Compound	Space group	System	Functional	Remark	Result
the reaction MoNI2* + H* → MoNI* + HI* on Mo/N-terminated β-Mo2N(001)	-	-	RPBE//rev-vdW-DF2	only an estimate, as no saddle converged	activation barrier from reactants adsorbed at infinite separation 1.84 eV
elementary step *IrF → *Ir + *F on Ir(111)	-	-	rev-vdW-DF2	this method puts whole depositions too far uphill	ΔrE for separately adsorbed species 1.38 eV
tetragonal YIr₄B₄	P4₂/n	r²SCAN geometry	PBEsol + Boltzmann transport with a constant mean free path	the same calculation in r2SCAN missed its lab check; so anisotropic that a polycrystal's value can lie far from the mean	apparent carrier density 1/(e·abs(⟨RH⟩)) at 295 K 4.50 ×10²² cm⁻³; Hall mobility μH at 295 K per nanometer of mean free path 0.484 cm²/Vs
Bi/1H-WSe₂ monolayer with one upper-face Se monovacancy (one Bi atom, no substrate)	-	at the saddle point for penetration through the sheet	r2SCAN+rVV10	-	height relative to the layer mid-plane (negative below) -1.66 Å; Bader effective charge of Bi, positive for electron loss 0.41 e; μ_Bi (Hirshfeld) 0.03 μ_B; net spin moment 1 μ_B; distance of closest approach between Bi and Se atoms 2.55 Å; distance of closest approach between Bi and W atoms 2.79 Å
β-Ga2O3 (C2/m) with In on 1.67% of the Ga sites (6.3×10²⁰ cm⁻³)	-	periodic array of neutral dopants, site beside 6 O, at the undoped r2SCAN lattice, no spin-orbit coupling	TASK on r2SCAN geometries	not checked against measurements	computed energy gap of the pure host crystal 4.060 eV; computed HOMO–LUMO gap of the doped supercell over the sampled k-points 4.067 eV
(2×2)-O_hcp/Ru(0001) at θ_O = 0.25	-	O atom (bonded to C and Hf, and to Ru of the surface; one of 2 alike) of intact adsorbed Hf(OMe)4, at a coverage of 0.99/nm²	PBEsol ΔSCF on r2SCAN+rVV10 geometries	its lab check passed, but had no case like this	O 1s core-level binding energy (CLBE, Fermi-level reference, aligned to one measured peak) 531.04 eV
bare Pt(111)	-	reaction Hf(NMe2)4 → C8H23HfN4* + H* (by C-H scission; Hf(NMe2)4 = tetrakis(dimethylamido)hafnium) at a full inhibitor layer of butanethiol (bound by BuSH → C4H9S* + ½ H2; 5.4 per nm²), less one molecule per cell,, 1.67 nm² cell, gas at 10 Pa	transition-state theory on r2SCAN+rVV10	not checked against measurements; a product has no bond to the surface, and might desorb; an unconfirmed saddle; assumes that the H is carried off; with estimated vibrations	log10 of the net rate per site in s⁻¹ at 150 °C, ignoring competing reactions -17.3; log10 of the net rate per site in s⁻¹ at 250 °C, ignoring competing reactions -15.2; log10 of the net rate per site in s⁻¹ at 350 °C, ignoring competing reactions -13.7
Si–H bond cleavage in the silicon cluster model SiH(SiH₃)₂-H by OH⁻ in aqueous solution	-	with 2 extra explicit water molecules and 1 M etchant, via an associative route	B3LYP-D4/C-PCM	this method missed its lab check; rough, as its top isn't a saddle	Gibbs free energy rise ΔG (25 °C, between the two barrier-defining points of ωB97M-V) 77.9 kJ/mol
isolated slab with 4 metal-atom layers built from bulk P42/nmc Hf₀.₅Zr₀.₅O₂ in the (110) orientation	-	2 H₂O adsorbed on each side of the slab per 26 Å² cell, Hf and Zr on alternating planes, indexed to a 3.6 × 3.6 × 5.2 Å bulk cell	r2SCAN+rVV10	not checked against measurements	surface relaxation of the metal-layer spacing d_1,2 compared with the bulk crystal (first layer outermost, mean of both surfaces) 0.1 %; surface relaxation of the metal-layer spacing d_2,3 compared with the bulk crystal (first layer outermost, mean of both surfaces) -0.4 %
dried a-SiO₂ slab with a free OH coverage of 1.4 nm⁻² and strained Si exposed at the surface	-	surface Si atom (bonded to 5 O; 2.0 Å below the adsorbate-free surface's top heavy atom) beside reacted SiHCl3 (split into Cl3Si (on O) and H (on Si)), at a coverage of 0.69/nm²	r2SCAN on r2SCAN+rVV10 geometries	one small patch, and a learned potential made the glass; the surface is metastable, as it has a lower form; other products may be lower	ground-state Bader charge of Si 3.21 e; Bader charge of Si with the core hole (hole charge included) 3.29 e
amorphous Ta2O5 with 4.7 OH per nm²	-	bis(ethylcyclopentadienyl)ruthenium adsorbed on a full inhibitor layer of butylphosphonic acid (bound by BuPO3H2 + OH* → PC4H10O3* + H2O; 4.7 per nm²), 1.27 nm² cell	transition-state theory on optB88-vdW//r2SCAN+rVV10	not checked against measurements; one patch of a glass that a learned potential made; the slab has a lower form; with estimated vibrations	activation energy of non-dissociative desorption at 250 °C (Arrhenius) 0.83 eV; log10 of the molecular desorption rate constant in s⁻¹ at 150 °C 8.3; log10 of the molecular desorption rate constant in s⁻¹ at 250 °C 10.2; log10 of the molecular desorption rate constant in s⁻¹ at 350 °C 11.5
reaction Ni(CH3CH(CH2)NC(CH3)NCH(CH3)CH3)(iPr-amd)* → Ni(iPr-amd)* + CH3CH(CH2)NC(CH3)NCH(CH3)CH3* on Al/Ni-terminated NiAl(110)	-	iPr-amd: N,N'-diisopropylacetamidinate	rev-vdW-DF2	this method missed its lab check	energy barrier for the surface reaction from the adsorbed initial state 0.33 eV
vacuum-separated ZrO₂ (1̄11) slab containing 6 cation layers and constructed from the monoclinic structure (space group P21/c)	-	bare, doped with 1 Ti for Zr per 44 Å² cell, dopants in the middle layers	one-shot HSE06 on r2SCAN+rVV10 orbitals and geometries	not checked against measurements	solution energy relative to rutile TiO₂ and monoclinic ZrO₂ 0.450 eV per Ti
the aqueous cleavage of the Ti-O bond of Ti(OH)2F-OTi(OH)3 (a cluster model of TiO2) by water	-	3 further explicit waters, in pure water, hydrolysis	LC-ωPBE-D3(BJ)/SMD//B3LYP-D4	this method missed its lab check; the change with temperature is unreliable; the metal has fewer neighbors than in many solids, so may react far more easily than its film; the metal may hold too few waters; ωB97M-V's barriers on metals are below measured ones; forms with a further bridge, which can be much lower, were left out	common logarithm of the transition-state theory (TST) rate per bond per second in pure water at 80 °C 5.0; common logarithm of the transition-state theory (TST) rate per bond per second in pure water at 160 °C 4.6
chlorinated α-Al2O3(0001), with 5.1 terminal Cl and 5.1 bridging OH per nm²	-	surface Al atom (bonded to 6 O; 3.6 Å below the surface's top heavy atom; one of 14 alike)	r2SCAN ΔSCF on r2SCAN+rVV10 geometries	its lab check passed, but had no case like this	ΔBE(Al 2p3/2) vs. the substrate peak -0.26 eV; Al 2p3/2 initial-state shift vs. the substrate line -0.36 eV; final-state term of ΔEB(Al 2p3/2) relative to the substrate peak 0.10 eV
the aqueous cleavage of the Si-N bond of Si(NH2)2F-NHSiH3 (a cluster model of silicon nitride) by water (helped by H3PO4)	-	3 further explicit waters, etchant at 1 mol/L, associative path	ωB97M-V/C-PCM//B3LYP-D4	this method missed its lab check; probably overstates the barrier, as another protonated group would leave first; ωB97M-V's Si-N barriers are far below those from measured etch rates	maximum Gibbs energy rise from the reactants or any on- or off-path minimum to a later transition state at 25 °C 91.2 kJ/mol; log10 of the Eyring rate constant per bond (s⁻¹) at 25 °C and 1 M etchant -3.2
low-density amorphous structure of InGaZnO₄ at 5.24 grams per cubic centimetre	-	O atom (bonded to 2 Ga and 1 Zn; to 2 Ga and 2 Zn without the defect; 2.93 Å from the defect) at interstitial H (charge +1; as a hydroxyl; nearest metals Zn at 2.6 Å, Zn at 2.6 Å, In at 2.8 Å, In at 2.9 Å and Ga at 3.2 Å)	DFT-r2SCAN	such values missed their lab check; a learned potential made the glass	¹⁷O quadrupolar coupling constant C_Q 5.79 MHz; electric field gradient asymmetry parameter 0.55
the Σ57 (227)[1-10] symmetric tilt grain boundary in bcc W	-	-	DFT-r2SCAN	not checked against measurements	W_sep (to plain, relaxed crystal faces) 5.26 J/m2; ideal work of cleavage of the bulk crystal on the GB planes 8.05 J/m2
zircon-type hafnium(IV) silicate	-	germanium-for-silicon substitution (Ge_Si)	DD-RSH-CAM	-	trap level Et − Ev (0/2-) 7.43 eV; trap depth Ec − Et (0/2-) 1.44 eV
N_O in amorphous In-Ga oxide (In:Ga = 1:5)	-	in place of an O atom that had two Ga neighbors at 1.87 and 1.89 Å and one In neighbor at 2.13 Å	DD-PBE0	a learned potential made the glass; not checked against measurements, and a related check on crystals missed; a single hole may be bound too weakly; one site in one model	trap depth Ec − Et (+/0) 1.48 eV; trap depth Ec − Et (0/-) 1.72 eV; trap level Et − Ev (+/0) 2.74 eV; trap level Et − Ev (0/-) 2.50 eV
hexagonal CaHg₂	P6/mmm	-	r2SCAN + Boltzmann transport with electron-phonon scattering	this method missed its lab check on Hall coefficients for a constant mean free path	ordinary Hall coefficient R0 at 295 K in a weak field parallel to a (negative for electron-like carriers) 0.831 ×10⁻¹⁰ m³/C; initial slope dρ_H/dB of the ordinary Hall resistivity at 295 K for B ∥ c (negative if electron-like) 5.55 ×10⁻¹⁰ m³/C; directional mean of the ordinary Hall coefficient for ωcτ ≪ 1 at 295 K (RH < 0 for electrons) 2.40 ×10⁻¹⁰ m³/C; lattice-scattering-limited Hall mobility at 295 K based on averages over directions 10 cm²/Vs
indium zinc oxide (amorphous, 1 In per 2 Zn)	-	metal with a share of the trapped electrons at an O vacancy holding one H (charge -1; with two electrons trapped on metals)	HSE06 ΔSCF on r2SCAN geometries	not checked against measurements; a learned potential made the glass; without the cell's charged background, about 0.2 eV higher per unit of positive charge; most sites may ionize in a larger cell; most sites are probably less stable than at charge +1	In 3d BE shift vs. the defect-free film's In mean (average of 7 In sites) -0.47 eV; In 3d binding energy minus its mean value in the defect-free film (minimum over 7 In sites) -0.81 eV; In 3d core-level binding energy shift relative to the In average in the defect-free film (maximum over 7 sites where the atom is In) -0.08 eV
O/PtSi(011), Si-terminated, axes b < a < c	-	supercell area of 1.58 nm²	rev-vdW-DF2	not checked against measurements; the surface itself rearranges; lies above a mixture of thinner and denser layers in rev-vdW-DF2; may be far too high, as forms that rebuild the surface were set aside	ΔEf per adsorbate at 10.1 nm^-2 vs. O₂(g), mean -2.80 eV
Ga + Zr system (two neutral atoms in free space)	-	b = 0 trajectory on the lowest electronic state found, as a function of relative translational energy	scalar-relativistic CCSD(T)	not checked against measurements	turning-point distance for a collision energy of 1 eV 2.005 Å; turning-point distance for a collision energy of 30 eV 1.370 Å; turning-point distance for a collision energy of 100 eV 1.080 Å; turning-point distance for a collision energy of 300 eV 0.831 Å; turning-point distance for a collision energy of 1000 eV 0.611 Å; turning-point distance for a collision energy of 3000 eV 0.4314 Å